PET-OMAD-S (machine-learned potential) run on Sn6C5Ge (space group Pmm2) finished: Debye temperature Θ_D from the average sound velocity = 397.1 K